* β-NaN<sub>3</sub>: the RPA on formation and cohesion (on r2SCAN's orbitals) formation energy from exact exchange plus RPA correlation (EXX+RPA) 0.02 eV atom⁻¹, atomisation energy per atom within the random phase approximation (RPA) 3.81 eV atom⁻¹ [expt.: formation enthalpy = 5.19 kcal/mol (298 K)]